{"formula": "amorphous W2N", "case": "melt-quenched", "xc": "DFT-PBEsol", "remark": "a learned potential made the glass", "typical N–N nearest-neighbor distance [Å]": 2.64, "typical nearest-neighbor distance dNN from N sites to W atoms [Å]": 2.01, "typical W–W nearest-neighbor distance [Å]": 2.66}
{"formula": "Ti54C36N10 in the amorphous state", "case": "melt-quench model", "xc": "DFT-PBEsol", "remark": "some light atoms bonded to each other; a learned potential made the glass", "typical N–N nearest-neighbor distance [Å]": 3.01, "typical nearest-neighbor distance dNN from N sites to C atoms [Å]": 2.77, "typical nearest-neighbor distance dNN from N sites to Ti atoms [Å]": 1.97, "typical C–C nearest-neighbor distance [Å]": 2.76, "typical nearest-neighbor distance dNN from C sites to Ti atoms [Å]": 2.06, "typical Ti–Ti nearest-neighbor distance [Å]": 2.73}